First-principles data

[WC] TaTiCo in Ima2 (remark: doubtful: it includes the strain energy of another functional's geometry): ΔH_mix relative to Ta2Co (I4/mcm) and Ti2Co (I4/mcm) = 12.77 meV/atom